Calculated properties

[r2SCAN meta-GGA] Ir2RhHf3 (#123): imaginary part of the dielectric constant due to interband transitions at 3 eV = 11, imaginary part of the dielectric constant due to interband transitions at 5 eV = 14
[r2SCAN meta-GGA] Hg3OsSc4 (#123): imaginary part of the dielectric constant due to interband transitions at 0.5 eV = 23, imaginary part of the dielectric constant due to interband transitions at 0.75 eV = 10, imaginary part of the dielectric constant due to interband transitions at 1 eV = 8.6, imaginary part of the dielectric constant due to interband transitions at 1.25 eV = 11, imaginary part of the dielectric constant due to interband transitions at 1.5 eV = 14, imaginary part of the dielectric constant due to interband transitions at 2 eV = 19
[r2SCAN meta-GGA] MoScC2 (#194): imaginary part of the dielectric constant due to interband transitions at 3 eV = 11, imaginary part of the dielectric constant due to interband transitions at 5 eV = 15
[r2SCAN meta-GGA] Zr2Ru (Cmcm): imaginary part of the dielectric constant due to interband transitions at 3 eV = 19, imaginary part of the dielectric constant due to interband transitions at 5 eV = 12